Simulation summary

LuNiGa$_{4}$ [Cmcm, orthorhombic] by PBE -> V/N 16.9 Å^3/atom
WMo$_{3}$S$_{8}$ [Imm2, orthorhombic] by MACE-MPA-0+D3(BJ) (machine-learned potential) -> V/N 17.9 Å^3/atom